When the perovskite polymorph of LaAlO$_3$ (C2/m phase, (111) film, biaxial strain of -2%, a ≤ b ≤ c in pseudocubic notation) is calculated with LDA (remark: the same calculation in r2SCAN+rVV10 missed its lab check; r2SCAN+rVV10 missed a lab check of how strain shifts anatase's soft mode), the soft-mode fraction of the ionic dielectric tensor component ε$_{ion}$,cc is 0.19.